N_O with added H near the a-Al2O3/a-InGaZnO4 interface, 2.7 Å from interface 2 on the amorphous InGaZnO4 side
functional: HSE
remark: one site in one model; a metastable level; the glass itself may hold the carrier; includes a wider rearrangement of the stack; an unsure charge correction; its depth differs with its charge; this method missed its lab check
transition level above valence band of amorphous InGaZnO4 (+3/+2): 2.18 eV

an O vacancy near the interface of amorphous SiO2 on amorphous InGaZnO4 (model 2), 3.2 Å into the amorphous InGaZnO4 from interface 1
functional: r²SCAN
remark: one site in one model; the glass itself may hold the carrier; a nearby site is lower; a lower state of another sort isn't counted; a lower structure may be missing; the same calculation in HSE06 missed its lab check
transition level above valence band of amorphous InGaZnO4 (+2/0): 1.36 eV

interstitial H atom in the vicinity of the a-HfO2/a-InGaZnO4 interface, depth of 1.0 Å in amorphous InGaZnO4 from interface 2, 1 O neighbor(s) in charge state +1, 1 Hf and 2 Zn neighbor(s) in charge state -1
functional: HSE
remark: one site in one model; one charge is only metastable; this method missed its lab check
transition level above valence band of amorphous InGaZnO4 (+1/-1): 4.08 eV
transition level below conduction band of amorphous InGaZnO4 (+1/-1): -1.46 eV
transition level above valence band of amorphous HfO2 (+1/-1): 3.55 eV
transition level below conduction band of amorphous HfO2 (+1/-1): 2.01 eV